Simulation summary

CoNi2Zn (I4/mmm, #139); HSE12; density of states within about 0.2 eV of the Fermi level 0.281 states/eV per atom; spin polarisation near the Fermi level -19.54 %; largest spin moment on one atom 2.113 μB